DFT results

crystal, system, theory, remark, result
the product complex of the gas-phase ligand exchange Hf(N(CH3)2)4 + AlH3 → HfH(N(CH3)2)3 + AlH2(N(CH3)2), singlet, ωB97X-D3(BJ), -, d(Hf–N) for the bond broken by the reaction 2.31 Å; bond order (Mayer) of the Hf–N bond broken on going from reactants to products 0.51; d(Al–H) for the bond broken by the reaction 4.28 Å; bond order (Mayer) of the Al–H bond broken on going from reactants to products 0.00; Hf-H internuclear distance for the bond formed in going from reactants to products 1.89 Å; hafnium-hydrogen bond order from Mayer analysis for the bond that the reaction forms 0.99
gas-phase reaction HfCpCl3 + Si(NH2)4 → Hf(NHSi(NH2)3)CpCl2 + HCl, second reactant: a molecular model of an amino group; surface modeled: silicon nitride, ωB97X-D3(BJ), "the new group bends back onto the metal, which a surface may not allow", length of the newly formed Hf–N bond in the first product 2.07 Å; Mayer bond index for the Hf-N bond formed in the first product 1.00; Hirshfeld charge q(Hf) in the first product 0.57 e
gaseous Hf(NMe2)3(OPh), -, PBE0-D3(BJ), -, central-atom-to-ligand Hf-N distance 2.021 Å; central-atom-to-ligand Hf-O distance 1.966 Å; intrinsic atomic orbital partial charge on the central hafnium 1.42 e; QTAIM charge on the central Hf 2.49 e
gaseous Hf(NMe2)4, name: tetrakis(dimethylamido)hafnium (TDMAH), ωB97X-D3(BJ), -, r(Hf-N) (center to ligand) 2.047 Å; minimum bond angle θ(N–Hf–N) 109 degrees; widest angle at hafnium between two Hf–N bonds 110 degrees